Calculated properties

| Formula | Symmetry | System | Method | Remark | Result |
|---|---|---|---|---|---|
| Be2Zn3SSe4 | I-4m2 | - | DFT (r2SCAN) | - | volume 19.8 Å³/atom |
| C15 ThOs2 | - | - | SCAN | - | density of states within about 0.4 eV of the Fermi level 0.878 states/eV per atom |
| BaMnP | P4/nmm, tetragonal | - | hybrid DFT (HSE06) | - | net magnetic moment 0.70 μB/atom |
| Ni3Cu(11-20) surface | R-3m, rhombohedral | 3.7-Å-thick slab | hybrid DFT (HSE06) | doubtful | work function 4.20 eV |